At the rev-vdW-DF2 level, BaCa3Te4 [P4/mmm] shows a formation enthalpy of -1.71 eV/atom.
According to rSCAN, In5AlSb5As [P3m1] has a theoretical E_gap of 0.00 eV.
At the DFT (PBEsol) level, half-Heusler GeIrTa shows a theoretical direct gap Eg,dir of 1.610 eV.
At the WC level, Ta3CN2 [P-62m] (remark: doubtful: it includes the strain energy of another functional's geometry) shows a formation enthalpy of -1.02 eV/atom.
At the PET-OMat-S (machine-learned potential) level, MgNaSb [F-43m] shows a longitudinal acoustic velocity (polycrystalline average) of 4.086 km s⁻¹, a polycrystalline transverse sound velocity of 2.327 km s⁻¹ and a θD from the mean sound velocity of 252.1 K.
According to DFT (PBEsol), scheelite-type O4VY [I4_1/a] (uniaxially strained by -2% along [001]) has an E_strain of 2.480 meV per atom and a uniaxial stress (tension positive) of -3.443 GPa.
According to PET-MAD-S 1.6 (machine-learned potential), stannite Cu2GeSe4Zn (uniaxially strained by -2.4% along [100]) has a lowest zone-centre optic mode frequency (negative when imaginary) of 61.98 cm⁻¹.
According to DFT (PBEsol), chalcopyrite P2SiZn ((100) biaxial strain, ε = +2%) has an E_strain of 6.345 meV per atom and a ⟨σ∥⟩ (tension positive) of 2.835 GPa.
At the DFT (PBEsol) level, Se3W [Im-3] shows a Voigt–Reuss–Hill shear modulus of 61.27 GPa, a Hill Young's modulus EH of 149.8 GPa, an elastic stiffness c11 of 187.9 GPa, an elastic stiffness c12 of 40.89 GPa, an elastic stiffness c44 of 54.24 GPa and a Poisson's ratio (Hill) of 0.222.
At the LDA (VWN) level, Ce2Ru2Zn [Immm] shows a DOS near EF (about ±0.2 eV) of 1.389 states/eV per atom.
According to PET-OMat-S (machine-learned potential), Li2Be2PAs [P-6m2] has a bulk modulus of 50 GPa.
According to r2SCAN+D4, Sr2Ag [I4/mmm] has a formation enthalpy of -0.13 eV/atom.
At the DFT (PBEsol) level, Li2BaSe2 [I4/mmm] (on the lattice of Li2BaTe2) (remark: without LO-TO splitting) shows an ω_max(Γ) of 306 cm⁻¹.
At the DFT (r2SCAN) level, Ge4SiSn3 [Pmm2] (under 6 GPa) shows a theoretical E_gap of 0.00 eV.
According to DFT (PBEsol), O5PbSr4 [I4] (remark: without LO-TO splitting) has an ω_max(Γ) of 348 cm⁻¹.
At the DFT (PBEsol) level, Al7P4Sb3 [R3m] (fixed Ga7P4Sb3 cell) shows a lowest zone-centre optic mode frequency (negative when imaginary) of 33.22 cm⁻¹.
According to mBJ, Al2TeSe4 [I4/m] has an orientationally averaged effective hole mass (harmonic average) of 1.111 m_0.
At the DFT (PBEsol) level, NaLi3Cl2I2 [C2] shows a static dielectric constant κ of 5.2.
According to r2SCAN+D3(BJ), SbO2At [Cmcm] (remark: doubtful) has a DOS near EF (about ±0.2 eV) of 0.308 states/eV per atom.
At the DFT (PBEsol) level, CdMgSe2 [R3m] shows a formation enthalpy of -0.89 eV/atom.
According to DFT (r2SCAN), AlInPSb [Pm] has a CBM effective mass of 0.12 m_0.
According to DFT (PBEsol), Sc2InN3 [I4/mmm] has a lowest zone-centre optic mode frequency (negative when imaginary) of 132.7 cm⁻¹, a lattice thermal conductivity (κxx + κyy + κzz)/3 at 300 K of 16.50 W/(m·K), a κph(300 K) perpendicular to the c axis of 18.80 W/(m·K) and an orientation-averaged phonon thermal conductivity at 300 K for isotopically pure material of 16.52 W/(m·K).
According to TASK, MgSe3Sr2 [P-3m1] has a theoretical direct gap Eg,dir of 4.440 eV.
According to MS-PBEl, CdLiNaO4Ti [I-4] has a CBM effective mass of 0.66 m_0.